bare amorphous Al2O3 surface, reaction [C6H6N]* + HfCl4 → Cl* + [C6H6N]HfCl3 at a full inhibitor layer of aniline (bound by aniline → C6H6N* + H*; 2.7 per nm²), less one molecule per cell,, surface cell area 1.11 nm² by r2SCAN+rVV10 (remark: not checked against measurements; from a constrained structure, not a true saddle; one patch of a glass that a learned potential made; the products lie above the transition state) → apparent barrier (transition state vs. separated reactants) -0.18 eV
Ru(0001) with a (2×2) overlayer of 0.25 ML O in hcp hollow sites, reaction Ru(EtCp)2 → C14H17Ru* + H* (by C-H scission, on the surface's metal atoms; Ru(EtCp)2 = bis(ethylcyclopentadienyl)ruthenium) at a full inhibitor layer of (dimethylamino)trimethylsilane (bound by SiMe3(NMe2) → SiC3H9* + C2H6N*; 1.1 per nm²), less one molecule per cell,, surface cell area 1.76 nm² by optB88-vdW//r2SCAN+rVV10 (remark: not checked against measurements) → apparent barrier (transition state vs. separated reactants) -0.90 eV, reaction barrier from the adsorbed state 0.56 eV, TS energy on the inhibited surface relative to that on the uninhibited surface, each at its best site 0.04 eV, reaction energy from the separated reactants to the adsorbed products -1.25 eV
SiOCH, modeled as methylated amorphous SiO2 with 2.8 Si-CH3 and 1.4 OH per nm², reaction O-H* + Ru(acac)2(CO)2 → O-Ru(acac)(CO)2* + Hacac (Ru(acac)2(CO)2 = bis(acetylacetonato)dicarbonylruthenium) at a full inhibitor layer of (dimethylamino)trimethylsilane (bound by SiMe3(NMe2) + H* → SiC3H9* + C2H7N; 0.7 per nm²), surface cell area 1.45 nm² by rev-vdW-DF2//r2SCAN+rVV10 (remark: not checked against measurements; from a constrained structure, not a true saddle; one patch of a glass that a learned potential made; the slab may have a lower form; the top may be a constrained point on the way into the layer) → apparent barrier (transition state vs. separated reactants) 0.86 eV, TS energy on the inhibited surface relative to that on the uninhibited surface, each at its best site 0.48 eV
a-HfO2 with a surface OH coverage of 6.7 per nm², reaction O-H* + Hf(MeCp)2Me2 → O-Hf(MeCp)Me2* + MeCpH (Hf(MeCp)2Me2 = dimethylbis(methylcyclopentadienyl)hafnium) at a full inhibitor layer of acetylacetone (enol) (bound by Hacac + OH* → C5H7O2* + H2O; 3.3 per nm²), surface cell area 1.19 nm² by r2SCAN+rVV10 (remark: not checked against measurements; from a constrained structure, not a true saddle; one patch of a glass that a learned potential made) → apparent barrier (transition state vs. separated reactants) 4.12 eV, reaction barrier from the adsorbed state 4.82 eV, TS energy on the inhibited surface relative to that on the uninhibited surface, each at its best site 4.17 eV
TiN(100) (clean surface), reaction [C3H7O]* + MoCl5 → Cl* + [C3H7O]MoCl4 at a full inhibitor layer of isopropanol (bound by iPrOH → C3H7O* + ½ H2; 5.0 per nm²), surface cell area 1.78 nm² by optB88-vdW//r2SCAN+rVV10 (remark: not checked against measurements; from a constrained structure, not a true saddle) → apparent barrier (transition state vs. separated reactants) 1.00 eV
W native oxide, modeled as a-WO3 with 4.1 OH/nm², reaction O-[C6H11]* + MoO2Cl2 → O-MoOCl2(O[C6H11])* at a full inhibitor layer of 3-hexyne (bound by hexyne + H* → C6H11*; 2.7 per nm²), surface cell area 1.46 nm² by optB88-vdW//r2SCAN+rVV10 (remark: not checked against measurements; a surface atom is drawn up, over an unknown barrier; from a constrained structure, not a true saddle; its electronic state is in doubt; one patch of a glass that a learned potential made) → apparent barrier (transition state vs. separated reactants) 2.17 eV, reaction barrier from the adsorbed state 2.83 eV
bare W(110), reaction SiH3(NSi2H6) → SiH2(NSi2H6)* + H* at a full inhibitor layer of aniline (bound by aniline → C6H6N* + ½ H2; 2.7 per nm²), 1.48 nm² cell by r2SCAN+rVV10 (remark: not checked against measurements; the inhibitors move aside, over an unknown barrier; the top may be a constrained point on the way into the layer) → apparent barrier (transition state vs. separated reactants) -0.35 eV, TS energy on the inhibited surface relative to that on the uninhibited surface, each at its best site 6.56 eV
clean Cu(111) surface, reaction HfCp(OMe)3 → Hf(C5H5)(OMe)2* + OMe* (HfCp(OMe)3 = (cyclopentadienyl)trimethoxohafnium) at a full inhibitor layer of acetylacetone (enol) (bound by Hacac → C5H7O2* + ½ H2; 2.7 per nm²), surface cell area 1.48 nm² by rev-vdW-DF2//r2SCAN+rVV10 (remark: not checked against measurements; an unconfirmed saddle; the inhibitors move aside, over an unknown barrier) → apparent barrier (transition state vs. separated reactants) 0.04 eV, reaction barrier from the adsorbed state 0.50 eV, TS energy on the inhibited surface relative to that on the uninhibited surface, each at its best site 0.21 eV